Calculated properties

- Ho₃Tl (Pm3̄m, no. 221), neutral Tl vacancy defect (Vac_Tl), Tl-rich: r2SCAN energy of formation 3.59 eV
- Cd2Ru2O7 (Fd-3m), neutral O vacancy, O-rich: r2SCAN energy of formation 2.14 eV